First-principles data

Task: estimate the r2SCAN-D4//ωB97X-D3(BJ) result for the gas-phase DI process e⁻ + Pt(PF₃)₂ → 2e⁻ + Pt(PF₃)⁺ + PF₃ (remark: not checked against measurements).
Answer: thermochemical threshold E_th(0 K) 10.86 eV

Q: What does r2SCAN-D4//ωB97X-D3(BJ) give for dissociative electron ionisation of an isolated AsOF₂ molecule giving neutral AsF₂, O⁺ and 2 outgoing electrons (remark: not checked against measurements)?
A: The thermochemical threshold E_th(0 K) is 17.30 eV.

Q: What does ωB97M-V//ωB97X-D3(BJ) give for the reaction IrCl₃(NH₂)(g) + e⁻ → IrCl₂(NH₂)(g) + Cl⁻(g) (remark: not checked against measurements)?
A: The thermochemical threshold E_th(0 K) is -1.25 eV.

Q: What does B2GP-PLYP-D3(BJ)//ωB97X-D3(BJ) give for the gas-phase ion-pair formation e⁻ + BCl2(OPh) → BCl2⁺ + OPh⁻ + e⁻ (remark: not checked against measurements)?
A: The thermochemical threshold E_th(0 K) is 9.99 eV.

Task: estimate the B2GP-PLYP-D3(BJ)//ωB97X-D3(BJ) result for the gas-phase dissociative electron attachment e⁻ + AlH2Ph → AlH2 + Ph⁻ (remark: not checked against measurements).
Answer: thermochemical threshold E_th(0 K) 2.95 eV

Task: estimate the ωB97M-V//ωB97X-D3(BJ) result for the gas-phase dissociative ionization e⁻ + HfF4(SMe2) → HfF4 + Me2S⁺ + 2 e⁻ (remark: not checked against measurements).
Answer: thermochemical threshold E_th(0 K) 9.34 eV

Q: What does B2GP-PLYP-D3(BJ)//ωB97X-D3(BJ) give for the gas-phase ion-pair formation e⁻ + RhF4 → RhF3⁺ + F⁻ + e⁻ (remark: not checked against measurements; a ground state's spin is unsure)?
A: The thermochemical threshold E_th(0 K) is 10.79 eV.

Q: What does PBE0-D3(BJ)//ωB97X-D3(BJ) give for dissociative electron capture by gaseous CH₃CF=CH₂ to yield CH₃CCH₂ and F⁻ (parent molecule: 2-fluoropropene) (remark: not checked against measurements)?
A: The thermochemical threshold E_th(0 K) is 2.00 eV.